Within r2SCAN, tetragonal Cu2MgGeSe4 [No. 121] is found to have a clamped-ion permittivity ε∞ computed with the r2SCAN functional of 9.51. Within r2SCAN, cubic Ca6TiO8 [No. 225] is found to have a clamped-ion permittivity ε∞ computed with the r2SCAN functional of 3.58. rhombohedral Mg3TeO6 [No. 148] was studied in r2SCAN, where its clamped-ion permittivity ε∞ computed with the r2SCAN functional equals 3.11. Within r2SCAN, BaCu2GeSe4 [P3121] is found to have a clamped-ion permittivity ε∞ computed with the r2SCAN functional of 8.69. FeSi-type RuSi was studied in r2SCAN, where its clamped-ion permittivity ε∞ computed with the r2SCAN functional equals 34.17. cubic K2LiAlF6 was studied in r2SCAN, where its clamped-ion permittivity ε∞ computed with the r2SCAN functional equals 2.03. Within r2SCAN, CuHg2AlS4 [I-4] is found to have a clamped-ion permittivity ε∞ computed with the r2SCAN functional of 8.32. tetragonal ReAlGe [No. 129] was studied in r2SCAN, where its clamped-ion permittivity ε∞ computed with the r2SCAN functional equals 18.51. Within r2SCAN, orthorhombic BaZn2O3 [No. 71] is found to have a clamped-ion permittivity ε∞ computed with the r2SCAN functional of 4.37. Within r2SCAN, monoclinic LuOF is found to have a clamped-ion permittivity ε∞ computed with the r2SCAN functional of 3.14. Within r2SCAN, double perovskite La2MgGeO6 is found to have a clamped-ion permittivity ε∞ computed with the r2SCAN functional of 4.38. cubic TiV2O7 [No. 205] was studied in r2SCAN, where its clamped-ion permittivity ε∞ computed with the r2SCAN functional equals 4.86. γ-Mg2GeO4 was studied in r2SCAN, where its clamped-ion permittivity ε∞ computed with the r2SCAN functional equals 3.14. tetragonal CsN3 was studied in r2SCAN, where its clamped-ion permittivity ε∞ computed with the r2SCAN functional equals 2.54. alumotantite (AlTaO4) was studied in r2SCAN, where its clamped-ion permittivity ε∞ computed with the r2SCAN functional equals 4.49. orthorhombic K2Hg3Ge2Se8 [No. 41] was studied in r2SCAN, where its clamped-ion permittivity ε∞ computed with the r2SCAN functional equals 5.82. Within r2SCAN, cubic Ca3ZnTe4 [No. 215] is found to have a clamped-ion permittivity ε∞ computed with the r2SCAN functional of 4.72. Within r2SCAN, tetragonal Cu2MgGeTe4 [No. 121] is found to have a clamped-ion permittivity ε∞ computed with the r2SCAN functional of 12.38. wurtzite-stannite Cu2ZnSiS4 was studied in r2SCAN, where its clamped-ion permittivity ε∞ computed with the r2SCAN functional equals 6.72. CuInW2O8 [C2/c] was studied in r2SCAN, where its clamped-ion permittivity ε∞ computed with the r2SCAN functional equals 7.68. Within r2SCAN, alpha-Zn2V2O7 [C2/c] is found to have a clamped-ion permittivity ε∞ computed with the r2SCAN functional of 4.21. monoclinic GeNb2O6 [No. 9] was studied in r2SCAN, where its clamped-ion permittivity ε∞ computed with the r2SCAN functional equals 5.90. rhombohedral β-CuSCN was studied in r2SCAN, where its clamped-ion permittivity ε∞ computed with the r2SCAN functional equals 4.68. Within r2SCAN, ilmenite-type ZnSiO3 [R-3] is found to have a clamped-ion permittivity ε∞ computed with the r2SCAN functional of 3.54. Within r2SCAN, orthorhombic SrO2 [No. 71] is found to have a clamped-ion permittivity ε∞ computed with the r2SCAN functional of 2.97. Within r2SCAN, CuBTeSe [Cc] is found to have a clamped-ion permittivity ε∞ computed with the r2SCAN functional of 10.15. Within r2SCAN, orthorhombic RbCuO2 [No. 63] is found to have a clamped-ion permittivity ε∞ computed with the r2SCAN functional of 3.59. Within r2SCAN, KTlO2 [R-3m] is found to have a clamped-ion permittivity ε∞ computed with the r2SCAN functional of 4.53. Within r2SCAN, orthorhombic CuGaSeS [No. 25] is found to have a clamped-ion permittivity ε∞ computed with the r2SCAN functional of 8.53. Within r2SCAN, monoclinic Mg2Ge3O8 [No. 12] is found to have a clamped-ion permittivity ε∞ computed with the r2SCAN functional of 3.28. Within r2SCAN, hexagonal Sr3GaN3 [No. 176] is found to have a clamped-ion permittivity ε∞ computed with the r2SCAN functional of 6.07. Zr2O(AsO4)2 [C2/m] was studied in r2SCAN, where its clamped-ion permittivity ε∞ computed with the r2SCAN functional equals 3.44.